Calculated properties

gas-phase dissociative electron attachment e⁻ + Si(vinyl)Cl → Si(vinyl)⁻ + Cl
functional: ωB97M-V//ωB97X-D3(BJ)
remark: not checked against measurements
0 K thermochemical threshold energy: 3.64 eV

gas-phase dissociative electron attachment e⁻ + AlH(NMe3) → AlH⁻ + NMe3
functional: B2GP-PLYP-D3(BJ)//ωB97X-D3(BJ)
remark: not checked against measurements
0 K thermochemical threshold energy: 0.61 eV

gas-phase dissociative electron attachment e⁻ + C6H6 → Ph + H⁻, parent molecule: benzene
functional: r2SCAN-D4//ωB97X-D3(BJ)
remark: not checked against measurements
0 K thermochemical threshold energy: 3.88 eV

gas-phase DEA channel SnF2(OH)2 + e⁻ → SnF2(OH)⁻ + OH
functional: r2SCAN-D4//ωB97X-D3(BJ)
remark: not checked against measurements
0 K thermochemical threshold energy: -0.07 eV

dissociative electron ionisation of an isolated SiH2(CO) molecule into SiH2⁺, neutral CO and 2 outgoing electrons
functional: B2GP-PLYP-D3(BJ)//ωB97X-D3(BJ)
remark: not checked against measurements
0 K thermochemical threshold energy: 9.95 eV

electron-impact dissociative attachment of CrO2F gas forming CrOF and O⁻
functional: PBE0-D3(BJ)//ωB97X-D3(BJ)
remark: not checked against measurements
0 K thermochemical threshold energy: 2.88 eV

gas-phase DEA channel ZnCl(O2CH) + e⁻ → ZnCl⁻ + O2CH
functional: B2GP-PLYP-D3(BJ)//ωB97X-D3(BJ)
remark: not checked against measurements
0 K thermochemical threshold energy: 2.43 eV

gas-phase DEA channel TiCl4(AsH3) + e⁻ → TiCl4⁻ + AsH3
functional: B2GP-PLYP-D3(BJ)//ωB97X-D3(BJ)
remark: not checked against measurements
0 K thermochemical threshold energy: -2.48 eV